We ran r2SCAN with a full core hole on an O atom (of a hydroxyl; neighbours Zn at 1.94 Å (which has 4 O), Zn at 2.14 Å (5 O), Zn at 2.16 Å (4 O); H at 0.967 Å; 0.97 Å from the defect) at interstitial H (charge +1; as a hydroxyl; nearest metals Zn at 2.5 Å, Zn at 2.6 Å, Zn at 2.6 Å, Zn at 2.9 Å and Zn at 3.0 Å) in amorphous In-Ga-Zn oxide (In:Ga:Zn = 1:1:2) (1 eV broadening, energy scale calibrated to ZnO's measured peak) (remark: not checked against measurements; a learned potential made the glass; includes a lasting rearrangement of the glass) and found that its peak cross-section of the O K-edge absorption (1st of 3 peaks) is 1.58 Mb, its peak cross-section of the O K-edge absorption (2nd of 3 peaks) is 0.61 Mb and its peak cross-section of the O K-edge absorption (3rd of 3 peaks) is 0.54 Mb. We ran RPBE//r2SCAN+rVV10 on the etch step (*O)2SiF2 + HF(g) + H2O(g) → (*O)SiF3 + *OH + H2O(g) (HF breaking the Si-O back bond, with H2O as the proton's relay; once the site has reacted with 1 HF) on amorphous SiO$_{2}$ surface with 1.4 free OH/nm² (fourfold-coordinated Si, initially 1.58/1.58 Å from its F neighbors and 1.59/1.61 Å from its O neighbors, 1.61 Å bond dissociates, 1.45 nm² simulation cell) (remark: not checked against measurements; one patch of a glass that a learned potential made; one site of one small amorphous model; the surface is metastable, as it has a lower form) and found that its co-adsorption energy of both molecules before reaction (negative if bound) is -0.64 eV and its reaction energy (from the separated reactants to the adsorbed products, before desorption) is -0.80 eV. We ran harmonic transition-state theory on r2SCAN+rVV10//rev-vdW-DF2 on the surface reaction Si$_{2}$H$_{6}$(ads) → 2 SiH$_{3}$(ads) on Mo(110) with (CH$_{3}$)$_{3}$CN preadsorbed at a coverage of 1.7 nm⁻² (in-plane cell area 1.75 nm²) (remark: the same calculation in rev-vdW-DF2 missed its lab check on clean surfaces' barriers; an adsorbed state may be short-lived; the path may rise further; only an estimate, as no saddle converged; further bonds break past the saddle) and found that its log10 of the backward rate constant in s⁻¹ (300 °C, per site at unit coverages) is -31.7. We ran ωB97M-V/SMD//B3LYP-D4 with no outer waters on aqueous [Hf(HPO4)(OH)(H2O)4]⁺ (pentagonal bipyramidal, singlet, ligand bound by 2 phosphoryl O, protonated at phosphoryl O; ligand, in any protonation state: phosphate) and found that its lowest Wiberg bond order from Hf to the ligand's phosphoryl O is 0.54, its highest Wiberg bond order from Hf to the ligand's phosphoryl O is 0.55, its Wiberg bond order from Hf to hydroxide is 1.05, its lowest Wiberg bond order from Hf to water is 0.34 and its highest Wiberg bond order from Hf to water is 0.39. When the band of the O-H stretch of hydrogen-bonded OH bonded to Ga and In (one mode per cell) at the reacting site before the step O-ZrCl3* + H2O → O-ZrCl2(OH)* + HCl (earlier: ZrCl4 binds at O-H and loses Cl as HCl) on OH-terminated amorphous InGaZnO$_{4}$ (6.9 OH nm⁻²) (in-plane cell area of 1.2 nm²) is calculated with GGA-PBEsol (remark: one small patch, and a learned potential made the glass; other bonds also changed, which the equation doesn't show), the mean length of the stretching bonds is 1.002 Å. We ran r2SCAN+rVV10 on the band of the antisymmetric Ru-N stretch of NH2 bonded to two Ru (one mode per cell) at the reacting site before the step NH2* → NH* + H* (earlier: NH2 is adsorbed alone) on Ru(0001) (clean) (in-plane cell area of 1.0 nm²) (remark: not checked against measurements) and found that its infrared intensity (per cell, field normal to the surface) is 0.0 km/mol. We ran HISS on nitrogen on the oxygen site with added hydrogen near the interface of a-HfO$_{2}$ on a-In$_{2}$O$_{3}$ (a-In$_{2}$O$_{3}$ side of interface 1, d = 0.6 Å) (remark: one site in one model; shallow levels aren't counted; the passivant doesn't stay bonded at the defect; includes a wider rearrangement of the stack; a more oxidized form may be more stable; its depth differs with its charge) and found that its stable charge with the Fermi level at the VBM of amorphous In2O3 is 6 e and its stable charge with the Fermi level at the CBM of amorphous In2O3 is 0.00 e. When Be on C's site next to N on C's site in C (Fd-3m) (charge -1, atom: N with 3 C at 1.51 Å and 1 Be at 1.65 Å, part of the defect) is calculated with HSE06 ΔSCF on r2SCAN geometries (remark: such values missed their lab check; one k-point can split like atoms by about 0.3 eV), the core-level N 1s binding-energy shift (relative to N on C's site at charge +1) is -3.50 eV. When an O atom (bonded to 3 In and 1 Zn; 2.78 Å from the defect) at an O vacancy (charge 0; the missing O was bonded to 1 In and 2 Ga; nearest metals In at 1.4 Å, Ga at 1.8 Å, Ga at 2.3 Å, In at 3.5 Å and In at 3.5 Å) in amorphous indium gallium zinc oxide with an atomic ratio of In:Ga:Zn = 3:1:1 is calculated with LAK on r2SCAN geometries (remark: such values missed their lab check; a learned potential made the glass; it may ionize in a larger cell), the quadrupole coupling C_Q of ¹⁷O is 3.20 MHz. We ran GGA-PBEsol on diffusion of Si along the Σ9 (221)[1-10] symmetric tilt grain boundary of fcc Rh (remark: the same calculation in r2SCAN missed its lab check) and found that its energy of the substitutional Si above the most stable state of Si there is 0.00 eV, its energy of the pair of substitutional Si and a vacancy on Rh sites above the most stable state of Si there is 1.30 eV and its energy of the Si interstitial or interstitialcy above the most stable state of Si there is 0.16 eV. We ran r2SCAN+rVV10 on InMe3 adsorbed on Cu(100), with half a layer of Cl in fourfold hollows (c(2×2)) (intact molecule, surface coverage 0.99 nm^-2) (remark: not checked against measurements) and found that its adsorption energy (negative if bound) is -0.53 eV. We ran RPBE on Sc at the Cu(111)/TiN(111) coincidence interface with N-terminated TiN (areal solute density 1/0.66 nm⁻², commensurate 4:3 surface cells, θ = 30°, ε(TiN) = -2.4%, -2.4%) (remark: not checked against measurements; an idealized interface, with no sites tried inside the TiN; the two sides sheared, so it depends on the coverage) and found that its segregation energy from a substitutional site in bulk Cu (negative if bound) (most stable site) is -2.51 eV.